First-principles data

crystal & space group & case & functional & remark & result \\
\hline
tetragonal SrTiO3 & I4/mcm & Ag dopant on a Ti site, overall spin moment 0 μB when the defect charge is +1, 1 μB when it is 0 & HISS & the same atoms are lower as another defect; one charge is never the lowest (negative U); depends on the cell's size; may include a distortion of the host itself; this method missed its lab check & E(1+/0) - E_VBM 1.21 eV; E_CBM - E(1+/0) 2.85 eV \\
GeS2 (amorphous) & - & reaction Ge-S + H2S → Ge-SH + H-S of one molecule with one Ge-S bond, scission of a representative 2.26 Å bond, with 4 S around the attacked germanium and 2 Ge subtending 82° at the leaving sulfur & r2SCAN+rVV10 & this method missed its lab check on reaction energies; a learned potential made the glass & Gibbs free energy of reaction at 25 °C with each gas at 1 bar 0.73 eV; Gibbs free energy of reaction at 400 °C with each gas at 1 bar 1.34 eV; Gibbs free energy of reaction at 900 °C with each gas at 1 bar 2.10 eV \\
Mo2C & Pbcn & F diffusing interstitially, parallel to [001], where diffusion is fastest, HF and H2 partial pressures of 1 bar each, dilute-solution approximation, ignoring compound formation & r2SCAN+rVV10 + harmonic transition-state theory on rescaled r2SCAN geometries and vibrations & not checked against measurements & base-10 logarithm of the permeability in atoms per meter per second at 100 °C -29.6; base-10 logarithm of the permeability in atoms per meter per second at 400 °C -8.7; base-10 logarithm of the permeability in atoms per meter per second at 800 °C 1.1 \\
amorphous In-Ga-Zn oxide (In:Ga:Zn = 2:3:1) & - & O atom (bonded to 2 In and 1 Ga; 2.31 Å from the defect) at an O vacancy with one H 2.5 Å away (charge -1; as H on metal; the missing O was bonded to 2 In, 1 Ga and 1 Zn; the metals nearest to the vacant site are In at 1.6 Å, Ga at 1.7 Å, Zn at 2.3 Å, In at 2.6 Å and In at 3.5 Å) & HSE06 on r2SCAN geometries & such values missed their lab check; a learned potential made the glass; metals trap two of the electrons, and in HSE06 such forms are almost never as stable as charge +1 & C_Q(¹⁷O) 5.31 MHz \\
OH-terminated α-Al2O3(0001) with 15.3 bridging OH nm⁻² & - & band of the antisymmetric Hf-O stretch of O bonded to two Al and Hf (mixed with the Al-O stretch of O bonded to two Al and Hf; one mode per cell) at the reacting site after the step O-H* + O-Hf(OH)3* → (O)2Hf(OH)2* + H2O (earlier: HfCl4 binds at O-H and loses Cl as HCl, then H2O replaces the grafted group's Cl with OH, releasing HCl (three times)), A_cell = 1.4 nm² & DFT-PBEsol & not checked against measurements; the product may have lower forms; less sure, as it couples to atoms that were held; rough, from few k-points & in-plane IR intensity per cell (x + y) 590 km/mol \\
3C-SiC & - & Mn dopant on a Si site, 3C polytype, charge 0, spin 3/2, about Cs symmetry, nucleus: C with 3 Si at 1.87 to 1.89 Å and 1 Mn at 1.97 Å, 1.97 Å from the atom with the most spin, mean of 2 alike & r2SCAN on HSE06 geometries & - & Voronoi spin population of the atom -0.105 electrons \\
amorphous Ta2O5 with a surface OH density of 4.7 nm⁻² & - & Al atom (in C2H6AlO; bonded to O and C, and to 2 O of the surface) of the adsorbed product of the step O-AlEt2* + H2O → O-AlEt(OH)* + C2H6 (earlier: AlEt3 monomer binds at O-H and loses Et as C2H6), at a coverage of 0.79/nm² & r2SCAN+rVV10 & one small patch, and a learned potential made the glass; the surface is metastable, as it has a lower form; the product may have lower forms & d(Al–O) 1.72 Å; d(Al–C) 1.96 Å; minimum Al–O bond distance to the substrate 1.79 Å; maximum bond length r_max(Al–O_surf) 1.87 Å; vertical position with respect to the top non-H surface atom prior to adsorption -0.6 Å \\
intermediate in the aqueous cleavage of the Si-O bond of Si(OH)3-OPO(OH)2 (a cluster model of phosphosilicate glass) by HF with HCl & - & 3 further explicit waters, etchant at 1 mol/L, its parts already together, associative path; at this point: adduct & B3LYP-D4/C-PCM & - & Si–O distance to the leaving group 1.812 Å; internuclear separation R(Si–F) of the new bond 1.699 Å; angle of the new bond relative to the bond to the leaving group 178 deg \\
MoC & P-6m2 & Pt diffusion by exchange with a vacancy, substituting for C, as a complex with a vacant C site & DFT-r2SCAN & - & Bader charge on Pt at the saddle point -0.61 e; Pt magnetic moment at the saddle point 0 μ_B; relaxation volume ΔV_rel at the transition state 16.7 Å³; minimum Pt-C distance at the transition state 2.12 Å; minimum Pt-Mo distance at the transition state 2.28 Å \\
a single Au adatom at a close-packed step of Rh(100) & - & - & RPBE & the same calculation in r2SCAN+rVV10 missed its lab check on metal adatoms & E_ads(step foot) relative to the gas-phase atom (negative = exothermic) -2.956 eV \\
a free-standing (110) film of 8 cation layers cut from polar orthorhombic (Pca21) Hf0.5Zr0.5O2 & - & polar axis c, Hf and Zr in alternate planes, with 1 × (O added as a peroxide) on each face per 37 Å² cell & HSE06 on r2SCAN+rVV10 geometries & not checked against measurements; the k-mesh can miss a band edge & depth of the bulk conduction band minimum below the mean vacuum level of the two faces 2.42 eV \\
β-Si3N4(0001) slab capped with 6.0 OH/nm² and 6.0 NH/nm² & - & etch step (*N)SiF3 + HCl(g) → *NH + SiClF3(g) (HCl breaking the last Si-N back bond; once the site has reacted with 2 HF), 1.50 nm² slab model & HSE06-D3(BJ)//r2SCAN+rVV10 with a ωB97M-V cluster correction & r2SCAN+rVV10 missed its lab check on barriers; a higher saddle may lie on the way; a proton is already shared or passed in the adsorbed state; other bonds change too; the reference surface relaxed to a lower form; the surface is metastable, as it has a lower form & activation energy E_a with respect to the adsorbed reactant state 1.59 eV \\